We ran HSEsol on Na4BN2Cl [P4/mmm, tetragonal] and found that its calculated band gap is 2.0 eV. When ordered Al0.5Ga0.5N [R3m, rhombohedral] is calculated with DFT (r2SCAN), the calculated band gap is 3.0 eV.